Calculated properties

1. thermal atomic layer deposition of Cu on Cu(111) using [CuCl]3 and Zn(C₂H₅)₂, doses: 10 Pa for 2 s then 100 Pa for 10 s, with 5 s purges: a mean-field microkinetic model on r2SCAN+rVV10//rev-vdW-DF2 (worse than guessing on published processes) (remark: this model missed its lab check; growth may be false or begin too cold, as the functionals may put it too far downhill; unlimited, CVD-like growth from an endless supply of gas, off the film's composition; the co-reactant alone keeps depositing its own metal; the outcome rests on a by-product's vapour pressure, which is very unsure) net Cu loading per cycle at T = 200 °C 35 atoms/nm², net Cu loading per cycle at T = 300 °C 73 atoms/nm², net Cu loading per cycle at T = 400 °C 73 atoms/nm²